Simulation summary

When an In atom (neighbours O at 2.17, 2.20, 2.21, 2.29 and 2.31 Å; H at 1.81 Å; nearest metal In at 3.36 Å; 1.81 Å from the defect) at interstitial H (charge -1; as H on metal; nearest metals In at 1.8 Å, In at 2.6 Å, In at 2.9 Å, In at 3.0 Å and In at 3.1 Å) in amorphous indium gallium zinc oxide with an atomic ratio of In:Ga:Zn = 10:1:1 is calculated with HSE06 ΔSCF on r²SCAN geometries (remark: not checked against measurements; a learned potential made the glass; the structure isn't a minimum in HSE06; usually not the lowest form at this charge; without the cell's charged background, about 0.2 eV higher per unit of positive charge), the In 3d chemical shift in binding energy, referenced to the average of all In sites in the defect-free film is -0.43 eV. We ran LAK ΔSCF on r²SCAN geometries on an In atom (neighbours O at 2.10, 2.12, 2.13, 2.13 and 2.20 Å; nearest metal Ga at 2.95 Å; 2.36 Å from the defect) at an O vacancy (charge +2; the missing O was bonded to 1 In and 2 Ga; nearest metals Ga at 1.9 Å, Ga at 2.1 Å, In at 2.4 Å, In at 3.4 Å and In at 3.6 Å) in amorphous InGaO_x (In/Ga = 1/1) (remark: not checked against measurements; a learned potential made the glass; without the cell's charged background, about 0.2 eV higher per unit of positive charge) and found that its In 3d chemical shift in binding energy, referenced to the average of all In sites in the defect-free film is 0.62 eV. We ran HSE06 ΔSCF on r²SCAN geometries on an In atom (with a share of the trapped electrons; neighbours O at 2.07, 2.12, 2.17, 2.22 and 2.46 Å; nearest metal In at 2.82 Å; 2.6 Å from the defect) at an O vacancy (charge 0; the missing O was bonded to 2 In, 1 Ga and 1 Zn; nearest metals Ga at 2.2 Å, Zn at 2.2 Å, In at 2.3 Å, In at 2.6 Å and In at 3.0 Å) in amorphous indium gallium zinc oxide with an atomic ratio of In:Ga:Zn = 2:1:1 (remark: not checked against measurements; a learned potential made the glass; includes a lasting rearrangement of the glass) and found that its In 3d chemical shift in binding energy, referenced to the average of all In sites in the defect-free film is -0.49 eV. We ran r²SCAN ΔSCF on an In atom (neighbours O at 2.07, 2.12, 2.17, 2.28, 2.29 and 2.39 Å; nearest metal In at 3.20 Å) in amorphous In-Ga oxide (In:Ga = 3:1) (defect-free, quenched sample 8) (remark: not checked against measurements; a learned potential made the glass) and found that its In 3d chemical shift in binding energy, referenced to the average of all In sites in the defect-free film is -0.20 eV. We ran r²SCAN ΔSCF on an In atom (neighbours O at 2.13, 2.14, 2.15, 2.15, 2.27 and 2.51 Å; nearest metal In at 3.24 Å; 2.68 Å from the defect) at interstitial H (charge +1; as a hydroxyl; nearest metals In at 2.6 Å, In at 2.7 Å, In at 2.7 Å, In at 2.8 Å and In at 2.9 Å) in amorphous InZnO_x (In/Zn = 1/1) (remark: not checked against measurements; a learned potential made the glass; without the cell's charged background, about 0.2 eV higher per unit of positive charge) and found that its In 3d chemical shift in binding energy, referenced to the average of all In sites in the defect-free film is 0.45 eV. When an In atom (neighbours O at 2.18, 2.19, 2.19, 2.21 and 2.23 Å; H at 1.96 Å; nearest metal In at 3.05 Å; 1.96 Å from the defect) at interstitial H (charge -1; as H on metal; nearest metals In at 2.0 Å, In at 2.0 Å, Zn at 2.6 Å, Zn at 3.0 Å and Ga at 3.2 Å) in amorphous indium gallium zinc oxide with an atomic ratio of In:Ga:Zn = 5:1:3 is calculated with HSE06 ΔSCF on r²SCAN geometries (remark: not checked against measurements; a learned potential made the glass; usually not the lowest form at this charge; without the cell's charged background, about 0.2 eV higher per unit of positive charge), the In 3d chemical shift in binding energy, referenced to the average of all In sites in the defect-free film is 0.08 eV. When an In atom (with a share of the trapped electrons; neighbours O at 2.16, 2.17, 2.24, 2.26 and 2.57 Å; nearest metal In at 2.80 Å; 1.91 Å from the defect) at an O vacancy with one H 2.3 Å away (charge -1; as H on metal; the missing O was bonded to 3 In and 1 Ga; the metals nearest to the vacant site are In at 1.9 Å, In at 1.9 Å, Ga at 2.1 Å, In at 2.6 Å and Ga at 3.6 Å) in InGaZnO4 with an amorphous structure is calculated with r²SCAN ΔSCF (remark: not checked against measurements; a learned potential made the glass; it may ionize in a larger cell; metals trap two of the electrons, and in HSE06 such forms are almost never as stable as charge +1; without the cell's charged background, about 0.2 eV higher per unit of positive charge), the In 3d chemical shift in binding energy, referenced to the average of all In sites in the defect-free film is -0.54 eV. When a metal with a share of the trapped electrons at an O vacancy (charge 0) in amorphous indium gallium zinc oxide with an atomic ratio of In:Ga:Zn = 1:1:2 is calculated with HSE06 ΔSCF on r²SCAN geometries (remark: not checked against measurements; a learned potential made the glass; some sites may ionize in a larger cell; some sites aren't minima in HSE06; some sites include a lasting rearrangement of the glass), the In 3d ⟨ΔEb⟩ over 17 In sites (zero at the mean In binding energy of the film without defects) is -0.32 eV, the lowest In 3d binding energy shift among 17 In sites with respect to the In average in the defect-free film is -0.78 eV, the In 3d core-level binding energy shift relative to the In average in the defect-free film (maximum over 17 sites where the atom is In) is -0.06 eV, the In 3d ΔBE spread (1σ over the 17 selected sites that are In) is 0.21 eV, the average In 3d binding energy shift of the 12 In atoms coordinated by 4 O, with respect to the In average in the defect-free film is -0.34 eV and the average In 3d binding energy shift of the 3 In atoms coordinated by 5 O, with respect to the In average in the defect-free film is -0.23 eV. When an In atom (neighbours O at 2.08, 2.23, 2.24, 2.28 and 2.38 Å; H at 1.76 Å; nearest metal In at 3.06 Å; 1.76 Å from the defect) at interstitial H (charge -1; as H on metal; nearest metals In at 1.8 Å, In at 1.9 Å, In at 2.1 Å, Zn at 3.1 Å and In at 3.4 Å) in amorphous InZnO_x (In/Zn = 5/1) is calculated with HSE06 ΔSCF on r²SCAN geometries (remark: not checked against measurements; a learned potential made the glass; the structure isn't a minimum in HSE06; usually not the lowest form at this charge; without the cell's charged background, about 0.2 eV higher per unit of positive charge), the In 3d chemical shift in binding energy, referenced to the average of all In sites in the defect-free film is 0.21 eV. We ran r²SCAN ΔSCF on a Ti dopant on an In site neighboring a N dopant on an O site in bixbyite In2O3 (charge 0, on the In site with 6 O at 2.13 to 2.23 Å, atom: In with 5 O at 2.14 to 2.24 Å and 1 N at 2.24 Å, 2.2 Å from the defect) (remark: such values missed their lab check, which had only other elements) and found that its In 3d BE shift referenced to the same crystallographic site in the pristine host is -0.23 eV, its In 3d BE shift referenced to the mean over In sites in the pristine host is -0.21 eV, its initial-state component of the indium 3d XPS chemical shift, referenced to the same crystallographic site in the defect-free host is -0.12 eV and its final-state term of the In 3d CLS (referenced to the equivalent site in the defect-free bulk) is -0.11 eV. We ran HSE06 ΔSCF on an In atom (bonded to 4 O at 2.03 to 2.12 Å; 3.4 Å from the defect's centre; 5.6 Å into the amorphous InGaZnO4 from the other interface) at an O vacancy (charge +2; 6.3 Å into the amorphous InGaZnO4 from the interface) in a stack of a-HfO2/a-InGaZnO4 stack (remark: atoms' shifts narrowly missed their lab check; one small model of the interface; includes a wider rearrangement of the stack; atoms move off their sites) and found that its core-level shift (CLS) of In 3d from its mean binding energy inside the pristine (defect-free) amorphous InGaZnO4 is 1.03 eV. When an In atom (bonded to 6 O at 2.16 to 2.36 Å; 1.7 Å from the defect's centre; 1.0 Å into the amorphous In3GaZn2O8 from the interface) at an O vacancy with added 2 H (charge +4; at the interface) in a stack of a-HfO2/a-In3GaZn2O8 stack is calculated with HSE06 ΔSCF (remark: atoms' shifts narrowly missed their lab check; one small model of the interface; includes a wider rearrangement of the stack; the passivant doesn't stay bonded at the defect), the change in the same atom's In 3d binding energy on introducing the defect is 1.10 eV. When an In atom (neighbours O at 2.07, 2.08, 2.17, 2.23 and 2.24 Å; nearest metal Zn at 3.08 Å; 3.94 Å from the defect) at an O vacancy (charge +2; the missing O was bonded to 3 In and 1 Zn; nearest metals In at 2.0 Å, Zn at 2.3 Å, In at 2.4 Å, In at 2.7 Å and In at 3.5 Å) in amorphous InZnO_x (In/Zn = 1/3) is calculated with r²SCAN ΔSCF (remark: not checked against measurements; a learned potential made the glass; includes a lasting rearrangement of the glass; without the cell's charged background, about 0.2 eV higher per unit of positive charge), the In 3d chemical shift in binding energy, referenced to the average of all In sites in the defect-free film is -0.03 eV. When an In atom (with a share of the trapped electrons; neighbours O at 2.13, 2.27, 2.28, 2.34 and 2.43 Å; nearest metal In at 2.88 Å; 1.66 Å from the defect) at an O vacancy (charge 0; the missing O was bonded to 3 In; nearest metals In at 1.3 Å, In at 1.7 Å, In at 3.4 Å, Zn at 3.5 Å and In at 3.5 Å) in amorphous InZnO_x (In/Zn = 2/1) is calculated with r²SCAN ΔSCF (remark: not checked against measurements; a learned potential made the glass; the structure isn't a minimum in HSE06; it may ionize in a larger cell; includes a lasting rearrangement of the glass), the In 3d chemical shift in binding energy, referenced to the average of all In sites in the defect-free film is -0.56 eV. When an In atom (with a share of the trapped electrons; neighbours O at 2.12, 2.42 and 2.55 Å; H at 1.90 Å; nearest metal Ga at 2.74 Å; 1.69 Å from the defect) at an O vacancy with one H 2.4 Å away (charge -1; as H on metal; the missing O was bonded to 2 In, 1 Ga and 1 Zn; the metals nearest to the vacant site are In at 1.7 Å, Ga at 1.9 Å, Zn at 2.3 Å, In at 2.6 Å and Zn at 3.4 Å) in amorphous indium gallium zinc oxide with an atomic ratio of In:Ga:Zn = 1:3:6 is calculated with LAK ΔSCF on r²SCAN geometries (remark: not checked against measurements; a learned potential made the glass; it may ionize in a larger cell; metals trap two of the electrons, and in HSE06 such forms are almost never as stable as charge +1; without the cell's charged background, about 0.2 eV higher per unit of positive charge), the In 3d chemical shift in binding energy, referenced to the average of all In sites in the defect-free film is -0.42 eV. When an In atom (with a share of the trapped electrons; neighbours O at 2.19, 2.22, 2.40 and 2.44 Å; nearest metal Zn at 2.94 Å; 1.94 Å from the defect) at an O vacancy with one H 2.2 Å away (charge -1; as H on metal; the missing O was bonded to 1 In and 3 Zn; the metals nearest to the vacant site are Zn at 1.5 Å, In at 1.9 Å, Zn at 2.4 Å, Zn at 2.5 Å and Zn at 3.7 Å) in amorphous indium gallium zinc oxide with an atomic ratio of In:Ga:Zn = 2:1:2 is calculated with HSE06 ΔSCF on r²SCAN geometries (remark: not checked against measurements; a learned potential made the glass; metals trap two of the electrons, and in HSE06 such forms are almost never as stable as charge +1; without the cell's charged background, about 0.2 eV higher per unit of positive charge), the In 3d chemical shift in binding energy, referenced to the average of all In sites in the defect-free film is -0.22 eV. We ran HSE06 ΔSCF on r²SCAN geometries on an In atom (neighbours O at 2.08, 2.12, 2.13, 2.17, 2.23 and 2.35 Å; nearest metal Ga at 2.90 Å; 2.51 Å from the defect) at interstitial H (charge +1; as a hydroxyl; nearest metals Ga at 2.4 Å, Ga at 2.5 Å, In at 2.5 Å, Ga at 2.7 Å and Ga at 3.3 Å) in amorphous InGaO_x (In/Ga = 1/5) (remark: not checked against measurements; a learned potential made the glass; without the cell's charged background, about 0.2 eV higher per unit of positive charge) and found that its In 3d chemical shift in binding energy, referenced to the average of all In sites in the defect-free film is 0.01 eV. When an In atom (with a share of the trapped electrons; neighbours O at 2.12, 2.21 and 2.28 Å; nearest metal In at 3.28 Å; 3.05 Å from the defect) at an O vacancy holding one H (charge -1; as H on metal; the missing O was bonded to 2 In and 1 Ga; nearest metals Ga at 1.9 Å, In at 2.2 Å, In at 2.3 Å, In at 3.0 Å and In at 3.6 Å) in amorphous InGaO_x (In/Ga = 2/1) is calculated with r²SCAN ΔSCF (remark: not checked against measurements; a learned potential made the glass; it may ionize in a larger cell; metals trap two of the electrons, and in HSE06 such forms are almost never as stable as charge +1; includes a lasting rearrangement of the glass; without the cell's charged background, about 0.2 eV higher per unit of positive charge), the In 3d chemical shift in binding energy, referenced to the average of all In sites in the defect-free film is -0.61 eV. When F in an interstitial position neighboring substitutional In in Ge-I (at the measured lattice, charge 0, atom: In with 1 F at 2.14 Å and 3 Ge at 2.52 to 2.53 Å, part of the defect) is calculated with r²SCAN ΔSCF (remark: such values missed their lab check, which had only other elements; one k-point can split like atoms by about 0.3 eV), the In 3d XPS chemical shift vs. In on the Ge site (q = -1) is 0.65 eV, the In 3d initial-state CLS vs. In_Ge (q = -1) is 0.45 eV and the final-state relaxation contribution to the In 3d BE shift (reference: In on the Ge sublattice at charge -1) is 0.20 eV. We ran r²SCAN ΔSCF on an In atom (neighbours O at 2.02, 2.13, 2.14, 2.16, 2.19 and 2.50 Å; nearest metal Ga at 3.13 Å) in amorphous In-Ga oxide (In:Ga = 1:2) (defect-free, quenched sample 7) (remark: not checked against measurements; a learned potential made the glass) and found that its In 3d chemical shift in binding energy, referenced to the average of all In sites in the defect-free film is -0.39 eV.